First-principles data

## gas-phase reaction InMe2(OiPr) + HF → InMeF(OiPr) + CH4
ωB97M-V//PBE0-D3(BJ) results
remark: not checked against measurements; the barrier from the reactants' complex may be much higher
activation enthalpy at 298 K (one step, from separated reactants): 20.6 kJ/mol
Gibbs energy of activation at 298 K and 1 bar (one step, from separated reactants): 65 kJ/mol
Gibbs energy of activation at 500 K and 1 bar (one step, from separated reactants): 95 kJ/mol
Gibbs energy of activation at 700 K and 1 bar (one step, from separated reactants): 126 kJ/mol

## gas-phase reaction V(NtBu)(OiPr)3 → V(NtBu)H(OiPr)2 + Me2CO
ωB97M(2)//PBE0-D3(BJ) results
remark: not checked against measurements; the saddle lies below the separated products
activation enthalpy at 298 K (one step): 172.9 kJ/mol

## vapor-phase conversion of RuCl4 and SiH3 into RuCl3 and SiH3Cl by an abstraction mechanism
PW6B95-D3(BJ)//ωB97X-D3(BJ) results
remark: the same calculation in ωB97M-V missed its lab check on activation energies; a ground state's spin is unsure
activation enthalpy at 298 K (from separated reactants, doublet path): -12.3 kJ/mol

## the gas-phase abstraction Ru(EtCp)(dmpd) + OH → Ru(CH3C(CH2)CHC(CH2)CH2)(EtCp) + H2O, dmpd: 2,4-dimethylpentadienyl
PW6B95-D3(BJ)//ωB97X-D3(BJ) results
remark: the same calculation in ωB97M-V missed its lab check on activation energies; part of the path wasn't followed, so the barrier may be higher
activation enthalpy at 298 K (from separated reactants, doublet path): -10.4 kJ/mol

## gas-phase formation of W(SiH3)Br4 and HBr from WBr5 and SiH4 by silylation
PBE0-D3(BJ)//ωB97X-D3(BJ) results
remark: not checked against measurements; a structure keeps a stray imaginary mode; strong spin-orbit coupling is left out
activation enthalpy at 298 K (from separated reactants, doublet path): 81.3 kJ/mol

## gas-phase reaction GaH2(OMe) → GaH3 + HCHO
PBE0-D3(BJ) results
remark: not checked against measurements; the saddle lies below the separated products
activation enthalpy at 298 K (one step): 141.8 kJ/mol
activation entropy at 298 K and 1 bar (one step): -5 J/(mol K)

## the gas-phase protolysis Zn(CH3)2 + CH3OH → Zn(CH3O)(CH3) + CH4
PW6B95-D3(BJ)//ωB97X-D3(BJ) results
remark: the same calculation in ωB97M-V missed its lab check on activation energies
activation enthalpy at 298 K (from separated reactants, singlet path): 67.2 kJ/mol

## gas-phase formation of Rh(SiH3)(CO)2 and SiH3Cl from RhCl(CO)2 and Si2H6 by silylation
PW6B95-D3(BJ)//ωB97X-D3(BJ) results
remark: not checked against measurements; the saddle lies below the separated products
activation enthalpy at 298 K (from separated reactants, singlet path): -94.4 kJ/mol

## gas-phase reaction Al(N(CH3)2)2(iPr-amd) → AlH(N(CH3)2)(iPr-amd) + CH3NCH2, iPr-amd: N,N'-diisopropylacetamidinate
CCSD(T)//PBE0-D3(BJ) results
remark: the same calculation in ωB97M-V missed its lab check on main-group barriers
activation enthalpy at 298 K (one step): 218.5 kJ/mol

## gas-phase reaction HfI4 + cyclo[OSiH2OSiH2OSiH2] → Hf(OSiH2OSiH2OSiH2I)I3, second reactant: a molecular model of a siloxane ring of three Si; surface modeled: silica
PBE0-D3(BJ)//ωB97X-D3(BJ) results
remark: not checked against measurements
activation enthalpy at 298 K (from separated reactants, singlet path): 48.4 kJ/mol

## the gas-phase reaction MgEt2 + NH3 → MgEt(NH2) + C2H6
ωB97M-V//PBE0-D3(BJ) results
remark: not checked against measurements; the barrier from the reactants' complex may be much higher
activation enthalpy at 298 K (one step, from separated reactants): 8.0 kJ/mol
Gibbs energy of activation at 298 K and 1 bar (one step, from separated reactants): 51 kJ/mol
Gibbs energy of activation at 500 K and 1 bar (one step, from separated reactants): 81 kJ/mol
Gibbs energy of activation at 700 K and 1 bar (one step, from separated reactants): 111 kJ/mol

## the gas-phase reaction SiCl3(NiPr2) → SiCl3(NHiPr) + propene
PBE0-D3(BJ) results
remark: not checked against measurements
activation enthalpy at 298 K (one step): 271.9 kJ/mol
activation entropy at 298 K and 1 bar (one step): 13 J/(mol K)

## gas-phase reaction YMe3 + NH3 → YMe2(NH2) + CH4
ωB97M-V//PBE0-D3(BJ) results
remark: not checked against measurements; the reactants first form a complex; the barrier from the reactants' complex may be much higher
activation enthalpy at 298 K (one step, from separated reactants): -61.1 kJ/mol
Gibbs energy of activation at 298 K and 1 bar (one step, from separated reactants): -19 kJ/mol
Gibbs energy of activation at 500 K and 1 bar (one step, from separated reactants): 10 kJ/mol
Gibbs energy of activation at 700 K and 1 bar (one step, from separated reactants): 39 kJ/mol

## the gas-phase reaction GeMe3(NHEt) → GeMe3(NH2) + C2H4
ωB97M-V//PBE0-D3(BJ) results
remark: not checked against measurements
activation enthalpy at 298 K (one step): 266.3 kJ/mol
Gibbs energy of activation at 298 K and 1 bar (one step): 268 kJ/mol
Gibbs energy of activation at 500 K and 1 bar (one step): 268 kJ/mol
Gibbs energy of activation at 700 K and 1 bar (one step): 269 kJ/mol

## gas-phase protolysis Cu(iPr-amd) + CH3OH → Cu(CH3O) + HiPr-amd, HiPr-amd: N,N'-diisopropylacetamidine, iPr-amd: N,N'-diisopropylacetamidinate
PBE0-D3(BJ)//ωB97X-D3(BJ) results
remark: the same calculation in ωB97M-V missed its lab check on activation energies; the saddle lies below the separated products
activation enthalpy at 298 K (from separated reactants, singlet path): -99.8 kJ/mol

## gas-phase formation of MoHCl3 and SiCl(CH3)3 from MoCl4 and SiH(CH3)3 via ligand exchange
ωB97M-V//ωB97X-D3(BJ) results
remark: not checked against measurements
activation enthalpy at 298 K (from separated reactants, triplet path): 62.7 kJ/mol